Computed values

Q: What does PBEsol give for the band of the C-H stretch of CH3 bonded to N (the lower in wavenumber of 2 such; 2 modes per cell) at the reacting site before the step NMe2* → MeN=CH2* + H* (earlier: NMe2 is adsorbed alone) on bare Mo(110) (1.1 nm² cell) (remark: such values missed their lab check in r2SCAN+rVV10)?
A: The harmonic wavenumber (intensity-weighted mean) is 2746 cm-1.

Task: estimate the r2SCAN+rVV10 result for the band of the skeletal bend at N bonded to two C, Hf and Si (mixed with the skeletal bend at Si bonded to two C, N and O; Hf-O stretch of O bonded to Hf and Si; one mode per cell) at the reacting site after the step O-H* + SiMe2(NMe2)2 → O-SiMe2(NMe2)* + HNMe2 on hydroxyl-terminated monoclinic HfO2(-111) with 2.3 terminal and 2.3 bridged OH per nm² (1.3 nm² cell) (remark: such values missed their lab check in r2SCAN+rVV10; the product may have lower forms).
Answer: harmonic wavenumber 470 cm-1 and harmonic wavenumber with D in place of H 405 cm-1

Task: estimate the rev-vdW-DF2 result for the band of the antisymmetric C-H stretch of CH3 bonded to Si (6 modes per cell) at the reacting site before the step O-SiMe3* + AlMe3 → O-AlMe2* + SiMe4 (earlier: SiMe3(NMe2) binds at O-H and loses NMe2 as HNMe2) on hydroxylated α-Al2O3(0001), with 15.3 bridging OH per nm² (1.4 nm² cell) (remark: such values missed their lab check in r2SCAN+rVV10).
Answer: harmonic wavenumber (intensity-weighted mean) 2997 cm-1

Task: estimate the HSE06-D3(BJ) result for the band of the bend of OH bonded to Hf and Si (one mode per cell) at the reacting site after the step O-HfCl3* + H2 → O-HfHCl2* + HCl (earlier: HfCl4 binds at O-H and loses Cl as HCl) on α-cristobalite SiO2(101) slab bearing 4.9 single silanols (≡Si-OH) per square nanometer of surface (1.6 nm² cell) (remark: such values missed their lab check in r2SCAN+rVV10; the product may have lower forms).
Answer: harmonic wavenumber 1098 cm-1

Task: estimate the r2SCAN+rVV10 result for the band of the Ge-N stretch of N bonded to two C and Ge (mixed with the motion of the slab's own bonds; the lower in wavenumber of 2 such; one mode per cell) at the reacting site after the step Ge-H* + Hf(NEtMe)4 → Ge-NEtMe* + HfH(NEtMe)3 on Ge(100)-(2×1), with one H on each dimer atom (1.3 nm² cell) (remark: the product may have lower forms).
Answer: harmonic wavenumber 343 cm-1 and harmonic wavenumber with D in place of H 308 cm-1

Q: What does rev-vdW-DF2 give for the band of the Ir-H stretch of IrH bonded to 9 Ir (one mode per cell) at the reacting site before the step Et* + H* → C2H6 (earlier: C2H6 dissociates at a bond to H) on Ir(111) with no preadsorbed species (1.0 nm² cell) (remark: such values missed their lab check in r2SCAN+rVV10)?
A: The harmonic wavenumber is 2133 cm-1.

Task: estimate the r2SCAN+rVV10 result for a gain peak (mostly the antisymmetric C-H stretch of CH3 bonded to N) in the infrared difference spectrum (after less before, reacting groups only, field normal to the surface, 20 cm-1 line width) of the step Si-H* + Hf(NEtMe)4 → Si-Hf(NEtMe)3* + HNEtMe on H-saturated Si(100)-2×1 (two H per dimer, one on each Si) (1.2 nm² cell) (remark: the product may have lower forms).
Answer: harmonic wavenumber 3003 cm-1

Q: What does PBEsol give for the band of the Si-H stretch of SiH3 bonded to Si (the higher in wavenumber of 2 such; 2 modes per cell) at the reacting site after the step Si2H6(g) → Si2H5* + H* (at the two atoms of one dimer (bare Si and bare Si)) on clean Si0.5Ge0.5(001)-2×1 (2.5 nm² cell) (remark: the product may have lower forms)?
A: The harmonic wavenumber (intensity-weighted mean) is 2134 cm-1.

Q: What does PBEsol give for the band of the antisymmetric Mo-Cl stretch of Cl bonded to Co and Mo (one mode per cell) at the reacting site after the step MoOCl4 → MoOCl3* + Cl* on Co(0001) with no preadsorbed species (0.8 nm² cell) (remark: such values missed their lab check in r2SCAN+rVV10; the product may have lower forms)?
A: The harmonic wavenumber is 337 cm-1.

Task: estimate the PBEsol result for the band of the C-H stretch of CH3 bonded to N (the 2nd highest in wavenumber of 3 such; one mode per cell) at the reacting site after the step Ti(NMe2)4 → Ti(NMe2)3* + NMe2* on Ru(0001)-(2×2)-O (hcp hollow, 1/4 ML) (1.0 nm² cell) (remark: such values missed their lab check in r2SCAN+rVV10; the product may have lower forms).
Answer: harmonic wavenumber 2582 cm-1

Task: estimate the r2SCAN result for Cd on Ga's site next to Si on Ga's site in zinc-blende GaP in F-43m (charge 0, Cs symmetry, local vibrational mode: the 3rd highest of 3).
Answer: harmonic wavenumber 446 cm-1, harmonic wavenumber (64-site cell, one k-point) 448 cm-1 and harmonic wavenumber (³⁰Si in place of ²⁸Si at the defect's Si) 438 cm-1

Q: What does HSE06 at r2SCAN's lattice give for O on As's site in zinc-blende AlAs in F-43m (charge +1, C3v symmetry, local vibrational mode: the highest of 5, 2-fold degenerate) (remark: the structure may be metastable in r2SCAN)?
A: The harmonic wavenumber (64-site cell, one k-point) is 452 cm-1.

Q: What does PBEsol at r2SCAN's lattice give for the Si-O pair (Si_In–O_i) in bixbyite indium sesquioxide in Ia-3, no. 206 (charge +2, C1 symmetry, local vibrational mode: the 2nd highest of 5, mainly a stretch of O-Si) (remark: its lab check passed, but had no case like this)?
A: The harmonic wavenumber is 702 cm-1.

Q: What does PBEsol at r2SCAN's lattice give for the Ti-H pair (Ti_Al–H_i) in aluminium nitride (AlN) (charge -1, Cs symmetry, local vibrational mode: the 2nd highest of 3)?
A: The harmonic wavenumber is 1499 cm-1.

Task: estimate the rev-vdW-DF2 result for the band of the antisymmetric W-F stretch of F bonded to W (mixed with the Ga-O stretch of OH bonded to Ga and In; 2 modes per cell) at the reacting site after the step O-H* + O-WF5* → (O)2WF4* + HF (earlier: WF6 binds at O-H and loses F as HF) on amorphous InGaZnO4 surface model (OH coverage = 6.9 nm⁻²) (1.2 nm² cell) (remark: such values missed their lab check in r2SCAN+rVV10; one small patch, and a learned potential made the glass; the product may have lower forms).
Answer: harmonic wavenumber (intensity-weighted mean) 532 cm-1

Q: What does r2SCAN+rVV10 give for the band of the antisymmetric Si-C stretch of CH3 bonded to Si (mixed with the rock of CH3 bonded to Si; 2 modes per cell) at the reacting site after the step O-H* + SiMe3(NMe2) → O-SiMe3* + HNMe2 on GaAs(110) passivated with one OH group on every outermost Ga and one H atom on every outermost As (1.4 nm² cell) (remark: the product may have lower forms)?
A: The harmonic wavenumber (intensity-weighted mean) is 680 cm-1 and the harmonic wavenumber with D in place of H is 554 cm-1.